Task: estimate the r2SCAN+rVV10 result for the reaction MoO2Cl2 → MoO2Cl* + Cl* at a full inhibitor layer of ethanol (bound by EtOH → C2H5O* + ½ H2; 4.7 per nm²) on clean Cu(111) surface (1.48 nm² cell) (remark: not checked against measurements).
Answer: energy of the transition state with respect to the separated reactants -1.89 eV, activation barrier relative to the adsorbed state 0.14 eV, change in transition-state energy due to the inhibitor (inhibited − uninhibited, most favorable site on each) -0.53 eV and reaction energy with the products still adsorbed, referenced to the separated reactants -2.20 eV

Q: What does DD-r2SCAN give for an Ag atom occupying an Al lattice site (Ag_Al) in AlN (in its lowest form at each charge) (remark: not checked against measurements)?
A: The (1−/0) defect level above the top of the valence band is 2.22 eV, the pressure derivative of the (0/-1) level position above the valence-band maximum is 6 meV/GPa and the pressure coefficient of the depth of the (0/-1) charge transition level below the conduction band edge is 38 meV/GPa.

Q: What does HSE06 ΔSCF on r2SCAN+rVV10 geometries give for a C atom (in C2H5O; bonded to 2 H, O and C) of reacted Si(OEt)4 (split into C6H15O3Si (on O and Zn) and C2H5O (on Zn)) on bare amorphous InGaZnO4 (coverage 0.86 per nm²) (remark: its lab check passed, but had no case like this; one small patch, and a learned potential made the glass; other products may be lower)?
A: The EB(C 1s) (adsorbate-free surface E_vac = 0, calibrated to one experimental line) is 291.93 eV.

Q: What does RPBE//rev-vdW-DF2 give for dissociation of adsorbed cyclo[CH(SiCl3)CHCHCHCH] into cyclo[CH(SiCl2)CHCHCHCH]* and Cl* on Co/Si-terminated CoSi(100) (remark: not checked against measurements)?
A: The energy of reaction with all species adsorbed separately is -0.80 eV.

Task: estimate the HSE06 ΔSCF on r2SCAN+rVV10 geometries result for a surface Ga atom (bonded to 3 O, and to Cl of the adsorbate; 0.1 Å below the adsorbate-free surface's top heavy atom; one of 2 alike) beside the adsorbed product of the step MoO2Cl2 → MoO2Cl* + Cl* on bare β-Ga2O3 (010) surface (coverage 0.73 per nm²) (remark: its lab check passed, but had no case like this; the surface is metastable, as it has a lower form; its calibration, in a metal, may not carry over; the product may have lower forms).
Answer: EB(Ga 2p3/2) (adsorbate-free surface E_vac = 0, calibrated to one experimental line) 1123.89 eV

Task: estimate the HISS result for W on Ga's site with added H near the interface of amorphous SiO2 on amorphous InGaZnO4 (6.1 Å into the amorphous InGaZnO4 from interface 1) (remark: one site in one model; includes a wider rearrangement of the stack; not checked against measurements).
Answer: hydrogen binding energy (positive when bound, relative to the free atom) for a charge-conserving reaction at q = +2 2.36 eV and energy required to remove the H atom to a free atom, with the Fermi level at the CBM of amorphous InGaZnO4 2.36 eV

Task: estimate the ωB97M-V//ωB97X-D3(BJ) result for gaseous MoCl2(PMe3)2 (name: dichlorobis(trimethylphosphine)molybdenum) (remark: a ground state's spin is unsure).
Answer: ΔE_relax (cation, neutral geometry → cation geometry) -0.75 eV and ΔE_relax (anion, neutral geometry → anion geometry) -0.21 eV

Q: What does DFT-HSE06 give for O_i in a-In-Ga-Zn-O (In:Ga:Zn = 1:1:4) (at a site where it rests at charge 0 as a peroxide ion, with O bonded to Zn at 1.94 Å, Zn at 2.02 Å, Zn at 2.26 Å, and O bonded to In at 2.11 Å, In at 2.19 Å) (remark: a learned potential made the glass; not checked against measurements, and a related check on crystals missed; the RPA puts such levels lower in energy; one site in one model)?
A: The (2−/0) defect level below the bottom of the conduction band is 0.77 eV.

Task: estimate the transition-state theory on CCSD(T)//PBE0-D3(BJ) result for the gas-phase reaction TiMe4 + H2S → TiMe3(SH) + CH4 (remark: not checked against measurements; the barrier from the reactants' complex may be much higher).
Answer: common logarithm of the pseudo-unimolecular rate constant in s⁻¹ at 200 °C with the co-reactant at 100 Pa -1.6, common logarithm of the pseudo-unimolecular rate constant in s⁻¹ at 300 °C with the co-reactant at 100 Pa -0.7 and common logarithm of the pseudo-unimolecular rate constant in s⁻¹ at 400 °C with the co-reactant at 100 Pa -0.1

Q: What does r2SCAN+rVV10 give for HfCl4 adsorbed on a full inhibitor layer of acetic acid (bound by AcOH + OH* → C2H3O2* + H2O; 6.7 per nm²), less one molecule per cell, on amorphous HfO2 with 6.7 OH/nm² (1.19 nm² cell) (remark: not checked against measurements; one patch of a glass that a learned potential made)?
A: The ΔE_ads for the molecularly adsorbed state (negative = stable) is -1.65 eV.

Q: What does PBEsol + Boltzmann transport with a constant mean free path give for PdSn3 in Cmce (r2SCAN structure, axes b < c < a) (remark: not checked against measurements)?
A: The three-axis average of the transverse orbital MR at a field-mean free path product of 100 T nm is 5.6 %, the three-axis average of the transverse orbital MR at a field-mean free path product of 1000 T nm is 90 %, the orbital LMR at B × MFP = 100 T nm (mean of three axes) is 2.9 % and the orbital LMR at B × MFP = 1000 T nm (mean of three axes) is 32 %.

Task: estimate the rev-vdW-DF2 result for CN(ads) on Mo(110).
Answer: minimum adsorbate–surface C–Mo distance 2.06 angstrom, minimum adsorbate–surface N–Mo distance 2.08 angstrom and internal C-N bond length of the adsorbate 1.30 angstrom

Task: estimate the PBEsol ΔSCF on r2SCAN+rVV10 geometries result for an N atom (bonded to 2 C and Hf) of intact adsorbed Hf(NMe2)4 on clean (100)-oriented TiN surface (coverage 0.86 per nm²) (remark: its lab check passed, but had no case like this; the hole is probably overscreened in this small cell; a charge-transfer final state, so the main line may lie higher).
Answer: N 1s core-level binding energy relative to EF (calibrated against one experimental peak) 398.97 eV and binding energy offset of the nitrogen 1s photoemission peak from the substrate's own peak 1.53 eV

Q: What does r2SCAN-D4//ωB97X-D3(BJ) give for the gas-phase dissociative electron attachment e⁻ + SnMe2(CF3) → SnMe2⁻ + CF3 (remark: not checked against measurements)?
A: The 0 K thermochemical limit for the reaction is 0.81 eV.

Q: What does DFT-HSE06 give for Y-doped polar orthorhombic Hf0.5Zr0.5O2 (Pca2₁) with Y on 6.25% of cation sites and charge-compensating vacancies on 1.56% of O sites (stress-free, one quasi-random Hf15Zr15Y2O63 cell, single domain, axis 1 the long one and 3 along the polarization as counted from fluorite) (remark: not checked against measurements)?
A: The stiffness coefficient C11 is 350 GPa, the stiffness coefficient C22 is 396 GPa, the stiffness coefficient C33 is 394 GPa, the stiffness coefficient C23 is 129 GPa, the stiffness coefficient C13 is 105 GPa and the stiffness coefficient C12 is 137 GPa.

Q: What does rev-vdW-DF2//r2SCAN+rVV10 give for SiMe3Cl adsorbed on bare Si(100), with buckled dimers (p(2×2)) (coverage 0.85 per nm², intact) (remark: the same calculation in r2SCAN+rVV10 missed its lab check; at best metastable, as a reacted form is lower in r2SCAN+rVV10)?
A: The adsorbate binding energy Eb (more negative = stronger binding) is -0.65 eV.